r2SCAN+rVV10 predicts that C11H12F2N4O3 in P21 has a nearest-neighbour bond length d(H–O) of 0.99 angstrom, a nearest-neighbour bond length d(H–N) of 1.01 angstrom, a nearest-neighbour bond length d(C–H) of 1.08 angstrom, a nearest-neighbour bond length d(C–N) of 1.32 angstrom, a nearest-neighbour bond length d(C–F) of 1.34 angstrom and a nearest-neighbour C–C distance of 1.36 angstrom.
r2SCAN gives CaSc2AlO in P4/mmm a real permittivity ε′ at 633 nm of 0.09 and an ε2 at 633 nm of 27.
r2SCAN predicts that Li3Ho2ErSe6 in C2/m has a mean atomic volume of 22.8 Å³/atom.
r2SCAN predicts that Y3S4 in I4/mmm has an absorption cross section per particle volume (C_abs/V) for a small sphere immersed in water, 400 to 700 nm of 4.3 μm²/μm³ and an absorption cross section per particle volume (C_abs/V) for a small sphere immersed in water, 700 to 1350 nm of 26 μm²/μm³.
r2SCAN gives Ti2Ag in I4/mmm a plasma energy ħω_p of 3.97 eV, an rms band velocity at the Fermi level of 4.43 ×10⁵ m/s, a bulk resistivity × electron mean free path of 14.7 ×10⁻¹⁶ Ω m², a plasma frequency along the direction where it is lowest of 3.69 eV, a largest intraband plasma frequency of 4.49 eV and a product of resistivity and electron mean free path along the most favourable axis of 10.8 ×10⁻¹⁶ Ω m².
r2SCAN+rVV10 predicts that K3LaP2S8 in P21/c has a me* (DOS) of 2.9 m_0, an effective density of states in the conduction band at 300 K of 1.2e+20 per cm³, a spacing of the two lowest CBs of 0.00 eV, an effective mass of holes of 1.3 m_0, a mdh* of 3.0 m_0 and a VB effective density of states at 300 K of 1.3e+20 per cm³.
r2SCAN gives LiBO2 in I-42d a zz component of the Li electric-field-gradient tensor in its principal axis system of 0.22 ×10²¹ V/m², an asymmetry parameter of the electric field gradient at Li of 0.00, an absolute value of the nuclear quadrupole coupling constant of lithium of 0.208 MHz, a highest zero-field quadrupole resonance frequency of the Li nuclei of 0.104 MHz, a zz component of the B electric-field-gradient tensor in its principal axis system of 0.012 ×10²¹ V/m² and an asymmetry parameter of the electric field gradient at B of 0.00.
r2SCAN predicts that Na3Ca3AlP4 in P63mc has an average Bader charge of Na of 0.81 e, an average Bader charge of Ca of 1.42 e, an average Bader charge of Al of 2.12 e and an average Bader charge of P of -2.21 e.
r2SCAN gives CdGeO3 in C2/c a hole effective mass mh* normal to the (001) plane of 2.1 m_0, a hole effective mass along b of 3.2 m_0 and an effective mass of holes in the a direction of 5.0 m_0.
r2SCAN predicts that LaUBe26 in F432 has a m(U) of 2.23 μ_B.
r2SCAN+rVV10 gives orthorhombic Cs2CdI4 in Pnma a formation energy per atom of -1.34 eV/atom.
HSE06 gives Zn2GeSe4 in I-4 a calculated energy band gap of 2.02 eV.
r2SCAN predicts that MgRhSi2 in Cmcm has a mean atomic volume of 15.1 Å³/atom.
r2SCAN+rVV10 predicts that CsTlAg2Cl4 in I222 has a zz component of the Ag electric-field-gradient tensor in its principal axis system of -16.7 ×10²¹ V/m², an asymmetry parameter of the electric field gradient at Ag of 0.36, a zz component of the Cl electric-field-gradient tensor in its principal axis system of 10.8 ×10²¹ V/m², an asymmetry parameter of the electric field gradient at Cl of 0.36, an absolute value of the nuclear quadrupole coupling constant of chlorine of 21.4 MHz and a highest zero-field quadrupole resonance frequency of the Cl nuclei of 10.9 MHz.
r2SCAN predicts that LiSrCuO2 in P2/c has a me* (DOS) of 0.96 m_0, an effective density of states in the conduction band at 300 K of 2.4e+19 per cm³, a spacing of the two lowest CBs of 0.14 eV, an effective mass of holes of 1.0 m_0, a mdh* of 1.1 m_0 and a VB effective density of states at 300 K of 3e+19 per cm³.
r2SCAN+rVV10 predicts that Sn2Se3 in Pnma has a per-atom electron population of the occupied Sn(5s) states of 1.6, an occupied Sn 5s band center relative to the valence band maximum of -6.41 eV, a per-atom electron population of the occupied Sn(5p) states of 1.9, a per-atom electron population of the occupied Se(4p) states of 4.4 and an occupied Se 4p band center relative to the valence band maximum of -2.55 eV.